First-principles data

Formula & Space group & Case & Method & Remark & Result \\
\hline
Ru4 cluster on Rh(111) & - & lowest heaped or upright form & DFT-PBEsol & its magnetic state differs between methods & minimum intra-cluster Ru-Ru bond length 2.36 angstrom; min. distance to a surface rhodium atom 2.46 angstrom; net Bader charge of the cluster 0.42 e; total Hirshfeld spin moment of the cluster 0.0 Bohr magnetons; adhesion energy relative to the free cluster frozen in its supported geometry (positive = bound) 11.07 eV \\
gas-phase dissociative ionization e⁻ + Ga(OEt)2 → Ga(OEt) + OEt⁺ (rearranged) + 2 e⁻ & - & - & PBE0-D3(BJ)//ωB97X-D3(BJ) & not checked against measurements & thermodynamic threshold (T = 0 K) 7.84 eV \\
PSc$_{3}$ & No. 62 & r2SCAN structure, axes c < a < b & DFT-PBEsol & - & ρ₀λ product along a (constant mean free path approximation) 42.8 ×10⁻¹⁶ Ω m²; ρλ along the b axis at constant λ 46.6 ×10⁻¹⁶ Ω m²; (ρ₀λ)_c, constant mean free path 53.3 ×10⁻¹⁶ Ω m²; resistivity scaling figure of merit ρλ (constant-λ approximation, from orientation-averaged σ) 47.2 ×10⁻¹⁶ Ω m² \\
model 2 of an amorphous SiO$_{2}$ film on amorphous InGaZnO$_{4}$ & - & In atom (bonded to 5 O at 2.04 to 2.47 Å and 1 F at 2.19 Å; bonded to the added F; at the interface) at an O vacancy with added 2 F (charge 0; 2.0 Å into the amorphous InGaZnO4 from the interface) in a stack & PBEsol ΔSCF on HSE06 geometries & atoms' shifts narrowly missed their lab check; one small model of the interface & E$_{B}$ − ⟨E$_{B}$⟩ for In 3d (average taken inside the amorphous InGaZnO$_{4}$ without the defect) 0.31 eV; initial-state component of the In 3d binding-energy shift, referenced to the average peak position inside the pristine a-InGaZnO$_{4}$ 0.02 eV; In 3d binding energy shift arising from final-state effects, relative to the average line inside the amorphous InGaZnO$_{4}$ in the absence of the defect 0.29 eV \\
monoclinic gallium oxide & - & Te$_{\mathrm{O}}$, on the O site with 3 Ga neighbours at a mean 1.91 Å, net spin 1 μB at charge +5 and 0 μB at charge +4 & HISS & it has rearranged away from the named sites; one charge is never the lowest (negative U); the same atoms are lower as another defect; an unsure charge correction; such barriers missed their lab check, and real ones can be far lower & classical barrier for electron capture at charge state +5 (configuration-coordinate diagram) 1.64 eV; electron capture barrier from Marcus theory (initial charge state +5) 0.91 eV \\
CH$_{3}$C(CH$_{3}$)NH adsorbate on Mo(110) & - & - & RPBE//rev-vdW-DF2 & the same calculation in rev-vdW-DF2 missed its lab check on binding energies & harmonic ΔG$_{ads}$ at 200 °C, 10 Pa 0.53 eV; harmonic ΔG$_{ads}$ at 300 °C, 10 Pa 0.82 eV; harmonic ΔG$_{ads}$ at 400 °C, 10 Pa 1.10 eV \\
gas-phase reaction BMe2(NEt2) → BHMe2 + EtN=CHMe & - & - & PBE0-D3(BJ) & not checked against measurements & molar enthalpy of reaction, Δ_rH_m, at 298 K 215.3 kJ mol⁻¹; reaction entropy at a temperature of 298 K and a pressure of 1 bar 193 J/(mol K) \\
Mo-terminated A15 Mo3Si(111) with a flat, clean surface & - & primitive surface cell & PBEsol + Boltzmann transport & the same calculation in r2SCAN missed its lab check on pure metals & drift-momentum loss fraction 1 − p on electron scattering (specular = 0) 1.119; thickness-normalized surface resistivity contribution, Δρ·t per surface, thick film 19.05 μΩ cm nm; degree of diffuse electron scattering 1 - p without relaxation (0 when purely specular) 1.142; thickness-normalised excess resistivity Δρ·d for one surface of a thick film, 100% diffuse scattering 17.03 μΩ cm nm \\
pristine p(2×2)-reconstructed Si(100) with buckled dimers & - & N atom (in C9H17HfN2; bonded to 2 C and Hf, and to Si of the surface) of the adsorbed product of the step HfCp(NMe2)3 → Hf(C5H5)(NMe2)2* + NMe2*, coverage 0.85 per nm² & r2SCAN ΔSCF on r2SCAN+rVV10 geometries & its lab check passed, but had no case like this; the product may have lower forms & E$_{B}$(N 1s) (adsorbate-free surface E$_{vac}$ = 0, calibrated to one experimental line) 404.46 eV \\
ZrO$_{2}$ in the tetragonal P42/nmc structure with Sr replacing 3.12% of the cations, charge-balanced by vacancies on 1.56% of the O sites & - & clamped to the polar phase's (001) plane at 0% biaxial strain, in its own lowest orientation, one quasi-random Zr31SrO63 cell & r2SCAN+rVV10 & this method missed its lab check & total energy relative to the ferroelectric orthorhombic (Pca2_1) film 25.5 meV per formula unit \\
clean RuAl(110) surface & - & surface Ru atom (bonded to 6 Al and 4 Ru, and to N of the adsorbate; 0.1 Å above the adsorbate-free surface's top heavy atom) beside intact adsorbed NH3, coverage 1.00 per nm² & r2SCAN ΔSCF on r2SCAN+rVV10 geometries & its lab check passed, but had no case like this; its calibration, in a metal, may not carry over & Ru 3d5/2 XPS peak position on a Fermi-referenced binding-energy scale calibrated with one measured line 278.89 eV \\
glassy InGaZnO$_{4}$ & - & In atom (bonded to 5 O; 3.04 Å from the defect) at an O vacancy holding one H (charge +1; as H on metal; the missing O was bonded to 1 In, 1 Ga and 2 Zn; nearest metals Ga at 2.0 Å, Zn at 2.2 Å, Zn at 2.4 Å, In at 3.0 Å and Ga at 3.1 Å) & DFT-r2SCAN & not checked against measurements; a learned potential made the glass; without the cell's charged background, about 0.2 eV higher per unit of positive charge; with the core hole its sign may differ & initial-state chemical shift of the In 1s binding energy from its mean in the defect-free film -0.08 eV; initial-state indium 1s core-electron binding energy minus that of the same atom without the defect 0.26 eV \\
aqueous cleavage of the Si-O bond of SiF2-O in the ring SiF2O(SiH2O) (a cluster model of strained SiO2) by water & - & 3 further explicit waters, in pure water, associative path & PBE0-D3(BJ)/SMD//B3LYP-D4 & this method missed its lab check; rough, as its top isn't a saddle & free energy of activation ΔG$_{act}$ (25 °C, max. rise from reactants or any prior minimum) 23.9 kJ mol⁻¹; per-bond log10 TST rate (rate in s⁻¹) in water alone at T = 25 °C 8.6 \\
reaction cyclo[CH2CH2CH2CH2CH]* → cyclo[CH2CH2CH2CHCH]* + H* on Si-terminated TiSi(210) (axes b < c < a) & - & - & harmonic transition-state theory on optB88-vdW//rev-vdW-DF2 & the same calculation in rev-vdW-DF2 missed its lab check on barriers & decadic logarithm of the forward rate coefficient in s⁻¹ at 200 °C 8.4; decadic logarithm of the forward rate coefficient in s⁻¹ at 300 °C 9.2; decadic logarithm of the forward rate coefficient in s⁻¹ at 400 °C 9.8; log10 of the reverse rate constant in s⁻¹ at 300 °C, per site at unit coverages 9.0 \\
amorphous SiOCN with 11% H (modelled as Si40O40N18C10H14) & - & one CO2 molecule, at one cell's lowest site, centred 2.93 Å from the nearest atom of the undisturbed glass, closest contact O to H 2.40 Å, at rest & r2SCAN+rVV10 & the glass is a bond-switching model; for the intact gas, which may also react with the glass & guest harm. vib. freq. (highest, glass fixed) 2400 cm⁻¹; harmonic wavenumber ν̃ of the 2nd highest guest mode in a rigid glass matrix 1350 cm⁻¹; 3rd highest harmonic vibrational wavenumber of the guest in the rigid glass 640 cm⁻¹; guest harm. vib. freq. (4th highest, glass fixed) 630 cm⁻¹; guest harm. vib. freq. (5th highest, glass fixed) 90 cm⁻¹; guest harm. vib. freq. (6th highest, glass fixed) 70 cm⁻¹ \\
O-vacancy defect in an a-In-Zn-O film composition of In:Zn = 1:2 (atomic) & - & 156-atom sample no. 3, Fermi level at the conduction band minimum, against ½O2 & HISS & a learned potential made the glass; not checked against measurements & E$_{f}$ + E$_{m}$ (lowest formation energy, long-range migration barrier), q = +2 3.72 eV \\
amorphous HfO$_{2}$ with 6.7 OH/nm² & - & reaction O-[C5H13O2Si]* + MoO2Cl2 → O-MoO2Cl* + [C5H13O2Si]Cl* at a full inhibitor layer of trimethoxy(propyl)silane (bound by Si(nPr)(OMe)3 + H* → SiC5H13O2* + CH4O; 2.5 per nm²), less one molecule per cell,, 1.19 nm² cell, gas at 10 Pa & transition-state theory on HSE06-D3(BJ)//r2SCAN+rVV10 & not checked against measurements; one patch of a glass that a learned potential made; with estimated vibrations & log10(k/s⁻¹) from the adsorbed state at 400 °C 1.2 \\
amorphous phase of In-Ga-Zn-O with 1:1:2 cation stoichiometry & - & Ga atom (bonded to 4 O; 3.69 Å from the defect) at an O vacancy (charge 0; the missing O was bonded to 2 Ga and 1 Zn; nearest metals Ga at 1.5 Å, Ga at 1.8 Å, Ga at 3.2 Å, Zn at 3.3 Å and Zn at 3.4 Å) & LAK on r2SCAN geometries & such values missed their lab check; a learned potential made the glass; includes a lasting rearrangement of the glass & nuclear quadrupole coupling constant C_Q of ⁷¹Ga 12.2 MHz \\
wurtzite AlN with Ca on 33.3% of the cation sites and Ta on 16.7% of the cation sites & - & stress-free, one quasi-random Al24Ca16Ta8N48 cell & r2SCAN+rVV10 & - & Q$_{Bader}$(Al), mean 2.48 e; Q$_{Bader}$(Ta), mean 2.45 e; Q$_{Bader}$(Ca), mean 1.43 e; Q$_{Bader}$(N), mean -2.12 e \\
Pca2₁ Hf$_{0.5}$Zr$_{0.5}$O$_{2}$ with 6.25% Gd on cation sites, compensated by vacancies on 1.56% of O sites & - & clamped to the polar phase's (001) plane at +3% biaxial strain, in its own lowest orientation, one quasi-random Hf15Zr15Gd2O63 cell & HSE06 on r2SCAN+rVV10 geometries & not checked against measurements; 4f levels left out & highest occupied level relative to that of the polar Pca2_1 film, aligned at the anions -0.02 eV; CBM relative to the polar Pca21 film's CBM, anion-aligned 0.06 eV \\
acetic acid adsorbed on bare Ge(100), with buckled dimers (p(2×2)) & - & coverage 0.78 per nm², intact & r2SCAN+rVV10 & - & d$_{min}$(O_ads-Ge_surf) 2.04 angstrom; largest C-O bond length change upon adsorption -0.054 angstrom; largest O-H bond length change upon adsorption 0.041 angstrom; largest C-C bond length change upon adsorption -0.010 angstrom \\
amorphous Al2O3 with 7.2 OH per nm² & - & reaction O-H* + Ru(EtCp)2 → O-Ru(EtCp)* + EtCpH (Ru(EtCp)2 = bis(ethylcyclopentadienyl)ruthenium) at a full inhibitor layer of bis(dimethylamino)dimethylsilane (bound by SiMe2(NMe2)2 + H* → SiC4H12N* + C2H7N; 1.8 per nm²), 1.11 nm² cell & r2SCAN+rVV10 & one patch of a glass that a learned potential made; the slab has a lower form & Bader charge of the reacting O atom at the transition state -1.39 e; Bader charge of the reacting H atom at the transition state 0.38 e; Bader charge of the reacting Ru atom at the transition state 0.84 e; Bader charge of the reacting C atom at the transition state -0.17 e \\
wurtzite-type AlN with magnesium substituted on 8.33% and tantalum on 4.17% of the cation sites & - & stress-free, one quasi-random Al42Mg4Ta2N48 cell & r2SCAN+rVV10 & - & open-circuit LA velocity along c, v$_{L}$^D 9.91 km/s \\
bare W(110) & - & bis(ethylbenzene)molybdenum adsorbed on a full inhibitor layer of butanal (bound by butanal → C4H7O* + ½ H2; 4.0 per nm²), 1.48 nm² cell, gas at 10 Pa & transition-state theory on optB88-vdW//r2SCAN+rVV10 & not checked against measurements; with estimated vibrations & log₁₀ of the equilibrium fractional surface coverage of the undissociated molecule at 250 °C, reactions excluded -5.6 \\